Task: estimate the DFT (r2SCAN) result for Pt₃InH (Pm-3m, #221).
Answer: ΔH_f -0.3 eV per atom